First-principles data

With HSE06 on r²SCAN+rVV10 geometries, we obtain for a free-standing (101) film of 8 cation layers cut from polar orthorhombic (Pca21) Hf0.5Zr0.5O2 (polar axis c, Hf and Zr in alternate planes, with 1 × (O replaced by NH) on each face per 37 Å² cell) (remark: not checked against measurements; includes the effect of the field from its faces' net charge) an excess energy per surface area (mean of both faces, relative to the crystal and free NH3 and H2O at 0 K) of 2.194 J/m², an energy relative to the bulk monoclinic (P21/c) phase and free NH3 and H2O at 0 K of 696.5 meV per cation and an energy change from the bare film (per O replaced by NH, taking up NH3 and giving off H2O, negative if favorable) of 0.915 eV.
With one-shot HSE06 on r²SCAN+rVV10 orbitals and geometries, we obtain for a free-standing (110) slab of cubic (Fm-3m) ZrO2 with 8 cation layers (after adsorption of 3 H2O per 36 Å² on each of the two surfaces) (remark: not checked against measurements; the film left that phase as it relaxed, and what it became depends on the search) an excess energy per surface area (mean of both faces, relative to the crystal and free H2O at 0 K) of -0.483 J/m² and an energy relative to the bulk monoclinic (P21/c) phase and free H2O at 0 K of 36.8 meV per cation.
Calculations on a free-standing (101) film of 8 cation layers cut from polar orthorhombic (Pca21) HfO2 (polar axis c, with 1 × (O replaced by 2 Cl) on each face per 36 Å² cell, faces named by its polarization as cut) with PBEsol on r²SCAN+rVV10 geometries (remark: not checked against measurements; the film left that phase as it relaxed, and what it became depends on the search) yield an excess energy per surface area (mean of both faces, relative to the crystal and free HCl and H2O at 0 K) of 0.615 J/m², an energy relative to the bulk monoclinic (P21/c) phase and free HCl and H2O at 0 K of 234.7 meV per cation, an energy change from the bare film (per O replaced by 2 Cl, taking up HCl and giving off H2O, negative if favorable) of -3.077 eV and a vacuum level at the polarization's positive face minus that at its negative face of -0.01 eV.